DFT results

K2CuAgHf2S6 (space group Amm2); DFT-PBEsol (remark: doubtful); directionally averaged hole effective mass (harmonic mean) 0.535 mₑ
Pb2Sn2HgS5 (space group Cm); DFT-r2SCAN (remark: doubtful); directionally averaged hole effective mass (harmonic mean) 0.646 mₑ
YZnPS (space group R-3m), sheet, 1 layer; r²SCAN+D3(BJ)-ATM; directionally averaged hole effective mass (harmonic mean) 0.227 mₑ
antifluorite K2Po; DFT-PBEsol (remark: doubtful); directionally averaged hole effective mass (harmonic mean) 2.069 mₑ
HfZrS2Se2 (space group Cm); rVV10; directionally averaged hole effective mass (harmonic mean) 0.385 mₑ
Mo1 S1 Se1 (space group R3m), nanosheet, thickness 1 layer; r²SCAN+D3(BJ) (remark: doubtful); directionally averaged hole effective mass (harmonic mean) 3.902 mₑ
I4 Li1 Sc1 (space group C2/m); TM (remark: doubtful); directionally averaged hole effective mass (harmonic mean) 0.978 mₑ
Ga2GeS (space group I-42d); PBEsol+D3 (remark: doubtful); directionally averaged hole effective mass (harmonic mean) 0.184 mₑ
Fe1 Nb2 Pt1 Sn2 (space group I-42d); r²SCAN+rVV10; directionally averaged hole effective mass (harmonic mean) 1.073 mₑ
Ba1 Li2 S1 Se2 Si1 Te1 (space group Cm); DFT (LDA); directionally averaged hole effective mass (harmonic mean) 0.616 mₑ; formation energy referenced to the Cm phases of Li2BaSiSSe3 and Li2BaSiSTe3 7.040 meV atom⁻¹
Mg1 S2 Zn1 (space group Cm); DFT-HSE06; directionally averaged hole effective mass (harmonic mean) 0.535 mₑ
stannite-type Zn2CuGaS4; DFT-PBEsol; directionally averaged hole effective mass (harmonic mean) 0.424 mₑ; Hill shear modulus 36.20 GPa; aggregate Young's modulus Y (VRH) 94.83 GPa; second-order elastic constant C11 112.4 GPa; second-order elastic constant C12 68.13 GPa; second-order elastic constant C13 68.40 GPa
O8 Sn3 Sr2 (space group C2/m); DFT-r2SCAN; directionally averaged hole effective mass (harmonic mean) 4.770 mₑ; median energy of optical excitations 9.655 eV
HgZn4STe4 (space group Imm2); r²SCAN+D3(BJ); directionally averaged hole effective mass (harmonic mean) 0.206 mₑ
Cd3 Mg1 Se3 Te3 Zn2 (space group Cm); DFT-PBEsol; directionally averaged hole effective mass (harmonic mean) 0.228 mₑ; formation energy referenced to the Cm phases of MgCd3Zn2Se6 and MgCd3Zn2Te6 14.07 meV atom⁻¹
Ag4 Cu2 Fr2 S1 Te3 (space group Cm); DFT-PBEsol; directionally averaged hole effective mass (harmonic mean) 0.522 mₑ; formation energy referenced to the C2/m phases of FrAg2CuTe2 and FrAg2CuS2 4.145 meV atom⁻¹
Mo2 Nb2 O11 (space group R-3m); r²SCAN+D3(BJ) (remark: doubtful); directionally averaged hole effective mass (harmonic mean) 2.190 mₑ
Se3 Sr1 (space group P-421m); r²SCAN+rVV10; directionally averaged hole effective mass (harmonic mean) 1.161 mₑ; median energy of optical excitations 4.215 eV
In8 S3 Se3 Te2 (space group Cm), nanosheet, thickness 1 layer; r²SCAN+D3(BJ)-ATM; directionally averaged hole effective mass (harmonic mean) 0.277 mₑ
Cd2 P4 Si1 Sn1 (space group I-4); DFT-r2SCAN; directionally averaged hole effective mass (harmonic mean) 0.319 mₑ
RbLiBr2 (space group P4/nmm); PBEsol+D3(BJ) (remark: doubtful); directionally averaged hole effective mass (harmonic mean) 0.833 mₑ
As1 Ca2 Cd1 P1 (space group Cmc21); DFT-HSE06; directionally averaged hole effective mass (harmonic mean) 0.375 mₑ
Na2 P2 Th1 (space group P-3m1); r²SCAN+D4+SOC (remark: doubtful); directionally averaged hole effective mass (harmonic mean) 0.631 mₑ
Al1 Ga3 Ge4 Se4 (space group Pm); TASK; directionally averaged hole effective mass (harmonic mean) 0.234 mₑ